PBEsol predicts that NbRuMo₂ (#216) has an intraband plasma frequency ωp (isotropic average) of 5.234 eV, a directionally averaged resistivity–mean free path product of 8.117 10⁻¹⁶ Ω m², a ν (Hill average) of 0.331, a longitudinal sound speed in the polycrystalline material of 6.207 km/s, a transverse wave speed cT in a polycrystalline solid of 3.120 km/s and a Debye temperature from elastic constants of 419.2 K. r2SCAN predicts that ordered In₀.₅Al₀.₅Zn (#123) has an intraband plasma frequency ωp (isotropic average) of 10.76 eV, a free-carrier plasma energy in the ab plane of 11.32 eV, an intraband plasma energy for polarisation parallel to the c axis of 9.529 eV, a directionally averaged resistivity–mean free path product of 6.896 10⁻¹⁶ Ω m², a (ρλ)_ab of 6.228 10⁻¹⁶ Ω m² and a ρλ along the c-axis of 8.776 10⁻¹⁶ Ω m². r2SCAN predicts that Ti3MoN2 (Imm2) has an intraband plasma frequency ωp (isotropic average) of 2.955 eV and a directionally averaged resistivity–mean free path product of 15.51 10⁻¹⁶ Ω m². r²SCAN+rVV10 predicts that ZnGa2 (Fm-3m) has an intraband plasma frequency ωp (isotropic average) of 9.215 eV and a directionally averaged resistivity–mean free path product of 8.103 10⁻¹⁶ Ω m². PBEsol gives NaIr2 (Fd-3m) an intraband plasma frequency ωp (isotropic average) of 3.913 eV, a directionally averaged resistivity–mean free path product of 11.22 10⁻¹⁶ Ω m² and a ν (Hill average) of 0.418. r2SCAN predicts that Al₃Si (#221) (cell parameters taken from Al₃Ge) has an intraband plasma frequency ωp (isotropic average) of 11.99 eV and a directionally averaged resistivity–mean free path product of 5.244 10⁻¹⁶ Ω m². r2SCAN gives CaLaZn2As2 (P-3m1) an intraband plasma frequency ωp (isotropic average) of 3.072 eV, a free-carrier plasma energy in the ab plane of 3.159 eV, an intraband plasma energy for polarisation parallel to the c axis of 2.891 eV, a directionally averaged resistivity–mean free path product of 21.03 10⁻¹⁶ Ω m², a (ρλ)_ab of 21.81 10⁻¹⁶ Ω m² and a ρλ along the c-axis of 19.63 10⁻¹⁶ Ω m². PBEsol predicts that Nb2W3Al (R-3m) (on the lattice of Nb2V3Al) (remark: doubtful) has an intraband plasma frequency ωp (isotropic average) of 4.947 eV and an intraband plasma energy for polarisation parallel to the c axis of 4.577 eV. PBEsol gives MgHfNi4 (F-43m) an intraband plasma frequency ωp (isotropic average) of 3.252 eV, a directionally averaged resistivity–mean free path product of 13.00 10⁻¹⁶ Ω m², a ν (Hill average) of 0.298, a longitudinal sound speed in the polycrystalline material of 5.477 km/s, a transverse wave speed cT in a polycrystalline solid of 2.940 km/s and a Debye temperature from elastic constants of 417.5 K. r2SCAN predicts that LuZn₂In (#225) (remark: doubtful) has an intraband plasma frequency ωp (isotropic average) of 4.150 eV. r2SCAN gives ScTaGa (P4/nmm) an intraband plasma frequency ωp (isotropic average) of 3.646 eV, a free-carrier plasma energy in the ab plane of 4.428 eV, an intraband plasma energy for polarisation parallel to the c axis of 0.805 eV, a directionally averaged resistivity–mean free path product of 21.49 10⁻¹⁶ Ω m², a (ρλ)_ab of 14.74 10⁻¹⁶ Ω m² and a ρλ along the c-axis of 254.1 10⁻¹⁶ Ω m². PBEsol predicts that CuY₃N (#221) has an intraband plasma frequency ωp (isotropic average) of 3.254 eV, a directionally averaged resistivity–mean free path product of 11.97 10⁻¹⁶ Ω m², a ν (Hill average) of 0.301, a longitudinal sound speed in the polycrystalline material of 5.105 km/s, a transverse wave speed cT in a polycrystalline solid of 2.722 km/s and a Debye temperature from elastic constants of 330.4 K.